Simulation summary

CuMoO4-III in P-1 by DFT (r2SCAN) (remark: not the ground state; doubtful: two programs disagree under PBEsol) => magnetic moment 0.17 μB per atom
Hg4S2SeTe in Pmm2, As substituting for Se, 1 in 4 by N12 (remark: doubtful: it includes the strain energy of another functional's geometry) => substitution energy 1.18 eV
Sc4TiN5 in I4/mmm by DFT (r2SCAN) => formation energy -2.14 eV per atom
monoclinic Sr3Li4Si2N6 in C2/m, No. 12, neutral Cu interstitial (Cu_i), calculated in a cell of 45 atoms by hybrid DFT (HSE06) => calculated widest gap near the Fermi level 3.048 eV, calculated gap between filled and empty levels 0.000 eV
tetragonal Fe2USi2 in I4/mmm, No. 139 by DFT (r2SCAN) (remark: doubtful) => formation energy -0.44 eV per atom
Au3Sn2Sb in C2/c, (001) surface, 9.5 Å film by DFT (r2SCAN) => work function 4.33 eV
orthorhombic PdKH in Cmcm, No. 63, (100) surface, film thickness 5.4 Å by hybrid DFT (HSE06) => electron affinity 1.67 eV
tetragonal aluminium phosphide in P4_2/mnm, No. 136, (001) surface, film thickness 3.9 Å by rSCAN => electron affinity 3.58 eV